Calculated properties

K2ZnSiTe4 in I-42m; r2SCAN; formation energy from the elements -0.74 eV atom⁻¹
Sr4SSe3 in Pmmm; PET-MAD-S 1.6+D3(BJ) (machine-learned potential); formation energy from the elements -2.47 eV atom⁻¹
calcium gold magnesium silicide (CaAuMgSi2) in I-4m2; PBEsol; formation energy from the elements -0.52 eV atom⁻¹
Ti2AgIn intermetallic in P4/mmm; MS-PBEl (remark: doubtful: it includes the strain energy of another functional's geometry); formation energy from the elements -0.18 eV atom⁻¹
iron aluminum germanide (Fe4Al3Ge) in Im-3m; PBEsol; formation energy from the elements -0.34 eV atom⁻¹
In4NSb3 in Pmm2; r²SCAN+D3(BJ)-ATM; formation energy from the elements -0.01 eV atom⁻¹
Y2Ti2GeSi in P4mm; SOGGA11; formation energy from the elements -0.81 eV atom⁻¹
CoNiGeSi3 in R3m; SevenNet-l3i5 (machine-learned potential); formation energy from the elements -0.39 eV atom⁻¹